First-principles data

CsNaI2 in P4/mmm by PET-OMAD-S (machine-learned potential) (remark: doubtful: the cell and its end members may not have kept one structure) → alloy formation enthalpy from the Fm3̄m parent compounds NaI and CsI 101.3 meV per atom